{"compound": "ScSeF", "space_group": "C2/m", "system": "on the lattice of InSeF", "method": "rVV10", "remark": "without LO-TO splitting", "highest Γ-point phonon frequency [cm-1]": 394}